r2SCAN+rVV10 gives rhombohedral Al$_4$C$_3$(0001) with a cubic Xe(111) overlayer an ideal work of separation of 0.186 J/m^2, a minimum atom–atom distance between film and substrate of 3.73 angstrom and an interface dipole potential of -0.220 eV.
r2SCAN+rVV10 predicts that cubic Rb$_2$SnCl$_6$(110) with a ferroelectric orthorhombic HfO$_2$(110) overlayer, coincidence cell 2 has an ideal work of separation of 0.415 J/m^2, a minimum atom–atom distance between film and substrate of 2.78 angstrom and an interface dipole potential of 0.0935 eV.
r2SCAN+rVV10 predicts that tetragonal Mo$_5$Si$_3$(110) with a body-centered tetragonal In(110) overlayer has an ideal work of separation of 2.40 J/m^2, a minimum atom–atom distance between film and substrate of 2.83 angstrom and a Φ(In) − Φ(Mo$_5$Si$_3$) of -0.384 eV.
DFT (r2SCAN) predicts that the (010) surface of Hf2ZnN [Cmcm] has a γ$_{surf}$ of 1.7 J/m^2.
r2SCAN+rVV10 with HSE06 band edges gives a film of cubic LaCd(111) on rhombohedral Ga$_2$O$_3$(01-12) (remark: this method failed a lab check: a barrier's change between two metals on one substrate) an electron injection barrier of 0.158 eV and a hole injection barrier of 4.48 eV.
HSE06+SOC predicts that an AlSb/In$_{0.5}$Ga$_{0.5}$P$_{0.5}$Sb$_{0.5}$ heterostructure, coherently strained to (001)-oriented In$_{0.5}$Ga$_{0.5}$P$_{0.5}$Sb$_{0.5}$ has an electron barrier from AlSb into In$_{0.5}$Ga$_{0.5}$P$_{0.5}$Sb$_{0.5}$ of -0.475 eV, a hole barrier from AlSb into In$_{0.5}$Ga$_{0.5}$P$_{0.5}$Sb$_{0.5}$ of 0.0732 eV, a calculated band gap E$_g$ of AlSb of 1.26 eV and a calculated band gap E$_g$ of In$_{0.5}$Ga$_{0.5}$P$_{0.5}$Sb$_{0.5}$ of 0.856 eV.
r2SCAN+rVV10 predicts that orthorhombic Mo$_2$C(111) with a fcc Pt(111) overlayer, coincidence cell 2 has an ideal work of separation of 4.65 J/m^2, a minimum atom–atom distance between film and substrate of 2.09 angstrom and a Φ(Pt) − Φ(Mo$_2$C) of 1.75 eV.
DFT (r2SCAN) predicts that the a-SiO$_2$/a-HfO$_2$ heterostructure with a ternary oxide interlayer of 50 cation% Dy and 50 cation% Te (remark: a learned potential made the glass) has a ΔVt of -0.474 V, a change in thickness on adding the layer of 3.09 angstrom and a formation energy E$_f$ per cation (crystalline oxide reference) of -0.268 eV.
r2SCAN+rVV10 predicts that tetragonal Ag$_4$SiO$_4$(101) with an orthorhombic BaSi$_2$O$_5$(100) overlayer has an ideal work of separation of 1.04 J/m^2, a minimum atom–atom distance between film and substrate of 2.20 angstrom and an interface dipole potential of -2.40 eV.
r2SCAN+rVV10 with HSE06 band edges gives the cubic TiCoSb(100)/tetragonal BaTiO$_3$(100) interface, coincidence cell 3 a hole barrier from TiCoSb into BaTiO$_3$ of 2.41 eV and an electron barrier from BaTiO$_3$ into TiCoSb of 0.525 eV.
DFT (r2SCAN) gives rhodium monosilicide [P2$_1$/c, No. 14] a net magnetization of 0.0 μ_B/atom.
r2SCAN+rVV10 predicts that Fm-3m Ag(100) on Pbam PbZrO3(001) has a minimum atom–atom distance between film and substrate of 2.30 angstrom and an interface dipole potential of 0.983 eV.
r2SCAN+rVV10 predicts that Rh(111) on MgF2(110) (rutile structure) has an equilibrium interfacial distance d$_0$ of 2.21 angstrom.
r2SCAN+rVV10 gives orthorhombic perovskite NaMgF$_3$(010) with a cubic ScSe(100) overlayer a minimum atom–atom distance between film and substrate of 2.49 angstrom and an interface dipole potential of 2.61 eV.
r2SCAN+rVV10 gives P63/mmc Zr(0001) on P31c Si3N4(10-10) a minimum atom–atom distance between film and substrate of 2.12 angstrom and an interface dipole potential of -1.59 eV.
r2SCAN+rVV10 gives TiN(001) on HfSiO$_4$(100) (remark: this method failed a lab check: a work of adhesion's change between two substrates) an ideal work of separation of 0.720 J/m^2, a work of adhesion W$_{ad}$ (at most 2γ_metal) of 0.724 J/m^2 and a contact angle θ of 126 degrees.
r2SCAN+rVV10 with HSE06 band edges predicts that R-3c Fe2O3(01-12) on R-3c Cr2O3(01-12), fit 2 has a hole barrier from Fe$_2$O$_3$ into Cr$_2$O$_3$ of 0.104 eV and an electron barrier from Cr$_2$O$_3$ into Fe$_2$O$_3$ of -0.998 eV.
r2SCAN+rVV10 with HSE06 band edges predicts that a film of tetragonal Ta$_2$B(001) on rock-salt NiO(100) (remark: this method failed a lab check: a barrier's change between two metals on one substrate) has an electron injection barrier of 1.96 eV and a hole injection barrier of 2.66 eV.
r2SCAN+rVV10 with HSE06 band edges predicts that I4/mcm TiSb2(101) on F-43m BP(110) (remark: this method failed a lab check: a barrier's change between two metals on one substrate) has an electron injection barrier of 1.03 eV and a hole injection barrier of 0.922 eV.
r2SCAN with HSE06 band edges predicts that the Ir/GaAs(110) metal-semiconductor junction (remark: this method failed a lab check: a barrier's change between two contacts on one III–V crystal; this method failed a lab check: a barrier's change between two nitrides or other such compounds on Si or Ge) has an electron injection barrier of 0.472 eV and a hole injection barrier of 0.754 eV. When Ir on GaAs is measured, the Schottky barrier for electrons is 0.91 eV (300 K, n-type, highest reported value).
r2SCAN+rVV10 gives the TiTe$_2$/ML Bi$_2$Te$_3$ contact an unrelaxed separation energy per unit area of 0.250 J/m^2, a monolayer–substrate separation of 3.61 angstrom, a contact work function of 5.03 eV and a sheet-induced vacuum level shift of -0.0975 eV.
r2SCAN+rVV10 with HSE06 band edges predicts that P-3m1 CaMg2As2(10-11) on P-3m1 CaCd2As2(10-11) has a hole barrier from CaMg$_2$As$_2$ into CaCd$_2$As$_2$ of -0.534 eV and an electron barrier from CaCd$_2$As$_2$ into CaMg$_2$As$_2$ of 0.403 eV.
r2SCAN+rVV10 with HSE06 band edges predicts that a vertical HfS$_2$/MoSTe heterostructure of monolayers (remark: unreliable, as it has next to no gap; this method failed a lab check: barrier for holes) has a hole barrier from MoSTe into HfS$_2$ of 1.67 eV.
r2SCAN+rVV10 gives cubic AlP(110) with a rhombohedral LaAlO$_3$(10-14) overlayer an ideal work of separation of 2.08 J/m^2, a minimum atom–atom distance between film and substrate of 1.79 angstrom and an interface dipole potential of -2.10 eV.
DFT (r2SCAN) gives fluorite-type CoSi2 [Fm-3m] a density ρ of 5.09 g/cm3, a signed distance to the hull of all other phases (positive above) of -82 meV per atom, a cohesive energy (E$_{coh}$) of 5.09 eV/atom and a D(E$_F$) of 0.32 per eV per atom. Measurements on CoSi2 (Fm-3m) find a density of 4.96 g/cm³ (X-ray) and a cohesive energy of 341.1 kcal/mol, or 4.931 eV per atom (latent heat of sublimation).
r2SCAN+rVV10 predicts that monolayer PdS2 on Nb2CS2 has an unrelaxed separation energy per unit area of 0.320 J/m^2, a monolayer–substrate separation of 3.00 angstrom, a contact work function of 5.80 eV and a sheet-induced vacuum level shift of -0.288 eV.
r2SCAN+rVV10 with HSE06 band edges gives a film of A15 Nb$_3$Te(111) on wurtz-stannite Cu$_2$CdSiS$_4$(010) (remark: this method failed a lab check: a barrier's change between two metals on one substrate) an electron injection barrier of 1.14 eV and a hole injection barrier of 1.22 eV.
DFT (r2SCAN) predicts that the TiAl/ZnTe(001) metal-semiconductor junction has an interfacial energy σ of 0.730 J/m^2.
r2SCAN+rVV10 predicts that hexagonal BeO(10-10) with a cubic NiAl(110) overlayer has a minimum atom–atom distance between film and substrate of 2.16 angstrom and an interface dipole potential of 0.966 eV.
r2SCAN+rVV10 predicts that P-3m1 BaMg2Sb2(0001) on Fm-3m SrF2(111), fit 3 has an ideal work of separation of 0.588 J/m^2, a minimum atom–atom distance between film and substrate of 1.94 angstrom and an interface dipole potential of 1.04 eV.
r2SCAN+rVV10 with HSE06 band edges gives the cubic KMgF$_3$(110)/rhombohedral Sr$_2$NBr(10-14) interface a hole barrier from KMgF$_3$ into Sr$_2$NBr of -6.68 eV and an electron barrier from Sr$_2$NBr into KMgF$_3$ of 0.236 eV.
r2SCAN+rVV10 gives orthorhombic YF$_3$(010) with a bcc Ta(100) overlayer, coincidence cell 2 (remark: this method failed a lab check: work of separation) an ideal work of separation of 0.914 J/m^2.